Computed values

We ran r2SCANh on O48SiSn8Ti15 [C2, #5] and found that its formation energy per atom is -2.8 eV atom⁻¹.

We ran evGW0 on BaCdSe4Si [Ama2, #40] and found that its calculated energy gap is 3.9 eV.

We ran r²SCAN on BiInTi6 [Pm-3, #200] and found that its mass per unit volume is 6.77 g/cc, its energy relative to the most stable decomposition products is -3 meV/atom, its cohesive energy is 4.28 eV atom⁻¹ and its total density of states (TDOS) at EF is 0.68 per eV per atom.

We ran r²SCAN on ThCo [Cmcm] and found that its net spin moment is 0.0 μ_B/atom.